compound	symmetry	system	theory	remark	surface energy per unit area [J m-2]
monoclinic AlHgCaNaS4(10-1) slab	Pc	-	PBEsol	-	0.36
monoclinic MnNiMgF6(131) slab	P2_1/c	-	r²SCAN+U	-	0.73
orthorhombic HgPt2Sb(210) slab	Pbcm	-	r²SCAN	-	0.79
orthorhombic In16O17(108) slab	Amm2	-	r²SCAN	may be polar	0.69
cubic Y2Lu2C3(100) slab	I2_13	-	r²SCAN	-	1.55
PtWO4	Pnma	(001) surface	r²SCAN+U	-	0.38
tetragonal Ga2Ge3Se(105) slab	I-4m2	-	r²SCAN+rVV10	-	0.95
rhombohedral Ti5CS4(01-18) slab	R-3m	-	r²SCAN	-	1.67
hexagonal Mg3Y3N5(0001) slab	P6_3/mmc	-	r²SCAN	-	2.03
triclinic W6BaBr3Cl11(110) slab	P1	-	r²SCAN	-	0.12
tetragonal TiCdCu2Te4(001) slab	P-42m	-	r²SCAN	-	0.04
tetragonal SnGa2ZnAs4(121) slab	I-4	-	r²SCAN	-	0.73
monoclinic WTa2TiTl2O11(10-1) slab	C2/c	-	r²SCAN	-	0.51
monoclinic PbGe5O12(010) slab	P2	-	r²SCAN	-	1.25
monoclinic ordered Ti2NbGa0.5Al0.5H(22-1) slab	C2	-	r²SCAN	-	1.87
tetragonal Mo8B3(112) slab	P4	-	r²SCAN	-	3.06